Compound	Symmetry	Case	Method	Median heat-carrier MFP [nm]	v_median of heat-carrying phonons [km s⁻¹]	τ_median of heat-conducting phonons [ps]
δ′-NbN	-	T = 600 K	r2SCAN	91	4.2	19
MgCaO₂	Pmmn	T = 300 K	r2SCAN	9.6	4.7	2.4
GaInTeO₆	P3̄1c	T = 600 K	r2SCAN	30	3.3	8.0
La₃WO₉B	P6₃	T = 300 K	r2SCAN	8.6	2.4	3.7
Y4SnTe4	C2/m	at 300 K	r2SCAN+rVV10	46	1.7	24
Ba3MgRu2O9	P-3m1	at 600 K	r2SCAN	23	3.2	5.9
AlSiTe₃	P3̄1m	T = 300 K	r2SCAN+rVV10	55	2.1	19
4H-AlN	P6₃mc	T = 300 K	r2SCAN	190	5.9	30
UCaBa₂O₆	P2₁/c	T = 300 K	r2SCAN	11	2.3	5.0
Sc3In3ZrSe8	R-3m	at 300 K	r2SCAN+rVV10	3.3	1.9	2.3
Ga₂SiS	I4̄2d	T = 600 K	r2SCAN	81	3.0	27
MoGdN₃	C2/c	T = 300 K	r2SCAN	32	2.5	12
Al4SiC4	P63mc	at 600 K	r2SCAN	15	5.1	3.2
Hf₂N₂S	Immm	T = 600 K	r2SCAN	25	2.9	8.8
Sc3ZrO6	P21/m	at 300 K	r2SCAN	22	3.8	5.9
ScNi₂BiO₆	R3	T = 300 K	r2SCAN+U	110	3.1	30
spinel Co₂ZnS₄	-	T = 600 K	r2SCAN	76	3.4	18
TaNiGa	F-43m	at 600 K	r2SCAN	72	2.9	22
YBiMg2O6	R3	at 600 K	r2SCAN	24	3.2	6.9
Mn3PtO8	R-3m	at 300 K	r2SCAN+U+rVV10	150	4.1	30
half-Heusler HfCoBi	F-43m	at 300 K	r2SCAN	53	2.3	20
SrCuSe₂O₆	C2/c	T = 600 K	r2SCAN	6.1	2.0	3.1
ZnTiN2	Pna21	at 300 K	r2SCAN	180	3.4	48
KInC₂O₆	R3̄	T = 300 K	r2SCAN	18	2.7	5.4